[DFT-HSE06] RhNb in Pmma, Ag substituting for Nb (site 1 of 2), on 1 of 12 sublattice sites: density of states within about 0.4 eV of the Fermi level = 0.649 states/eV per atom
[MGGAC] A15 Nb3Si in Pm-3n, Pd substituting for Si, on 1 of 8 sublattice sites: density of states within about 0.4 eV of the Fermi level = 0.974 states/eV per atom
[DFT-PBEsol] NiCoB in Fdd2, Fe substituting for Co, on 1 of 8 sublattice sites: density of states within about 0.4 eV of the Fermi level = 0.950 states/eV per atom, net spin moment of the cell = 0.000 μB, largest spin moment on one atom = 0.000 μB
[DFT-HSE06] Ba2SrRuO6 in I4/m (remark: not the ground state): density of states within about 0.4 eV of the Fermi level = 0.046 states/eV per atom, spin polarisation near the Fermi level = 90.51 %, largest spin moment on one atom = 1.178 μB
[r²SCAN+rVV10] TaRhCoZn in I-4m2: density of states within about 0.4 eV of the Fermi level = 0.368 states/eV per atom
[DFT (LDA)] NiCoLaAs2 in Cmme: density of states within about 0.4 eV of the Fermi level = 0.631 states/eV per atom
[DFT-HSE06] MoZrSeTe3 in P3m1, neutral Zr monovacancy, supercell of 24 atoms: density of states within about 0.4 eV of the Fermi level = 0.050 states/eV per atom
[DFT-PBEsol] Ta3As in P1, neutral As self-interstitial, supercell of 32 atoms: density of states within about 0.4 eV of the Fermi level = 0.564 states/eV per atom
[DFT-r2SCAN] FeRu2HfC in P4/mmm, neutral antisite Hf on the Ru sublattice, supercell of 30 atoms: density of states within about 0.4 eV of the Fermi level = 0.469 states/eV per atom
[DFT-r2SCAN] GeSi12C3 in P1: density of states within about 0.4 eV of the Fermi level = 0.102 states/eV per atom
[HISS] CuCo3S8 in R-3, Se substituting for S (next to 3 Co and 1 S), on 1 of 16 sublattice sites (remark: doubtful: the cell isn't fully relaxed): density of states within about 0.4 eV of the Fermi level = 0.249 states/eV per atom
[DFT-r2SCAN] Ni2Hf2SiGe3 in Pm: density of states within about 0.4 eV of the Fermi level = 0.274 states/eV per atom, energy of mixing from HfNiSi2 and HfNiGe2 in the Cmcm structure = 8.266 meV/atom
[DFT-r2SCAN] RuO2 (ruthenium dioxide) in Pa-3: density of states within about 0.4 eV of the Fermi level = 0.517 states/eV per atom
[DFT-r2SCAN] Al2IrRu3Ti2 in P4/mmm: density of states within about 0.4 eV of the Fermi level = 0.310 states/eV per atom
[SOGGA] Hf2Cr3Al in R-3m, Zn substituting for Al, 1 in 4: density of states within about 0.4 eV of the Fermi level = 1.085 states/eV per atom
[DFT-HSE06] Ni2Pt3CoSi6 in P4mm, Al substituting for Ni (site 1 of 2), on 1 of 8 sublattice sites: density of states within about 0.4 eV of the Fermi level = 0.207 states/eV per atom
[DFT-HSE06] CuIrBa2 in R3m, Pt substituting for Cu, on 1 of 7 sublattice sites: density of states within about 0.4 eV of the Fermi level = 0.490 states/eV per atom
[DFT-PBEsol] Ir5Ru4 in I4/mmm, neutral Ru monovacancy, supercell of 27 atoms: density of states within about 0.4 eV of the Fermi level = 1.005 states/eV per atom
[DFT-r2SCAN] Mo3WP6As2 in Cm, neutral antisite W on the As sublattice (next to 3 Mo and 1 P), supercell of 36 atoms: density of states within about 0.4 eV of the Fermi level = 0.241 states/eV per atom
[DFT (LDA)] SnAl5Sr3Ba2 in P-6m2, Cd substituting for Al (3-fold site), on 1 of 20 sublattice sites (remark: doubtful): density of states within about 0.4 eV of the Fermi level = 0.433 states/eV per atom
[DFT-PBEsol] Rh5Ir3 in Pmm2: density of states within about 0.4 eV of the Fermi level = 1.150 states/eV per atom
[BEEF-vdW] Mo2W3TaN6 in Cm, neutral Mo monovacancy (site 1 of 2), supercell of 36 atoms: density of states within about 0.4 eV of the Fermi level = 0.390 states/eV per atom
[DFT (LDA)] Sc3Si5 in P1, neutral Sc monovacancy (10-fold site), supercell of 32 atoms: density of states within about 0.4 eV of the Fermi level = 0.370 states/eV per atom
[optPBE-vdW] AlHf4P in I422, Zr substituting for Hf, on 1 of 16 sublattice sites: density of states within about 0.4 eV of the Fermi level = 0.505 states/eV per atom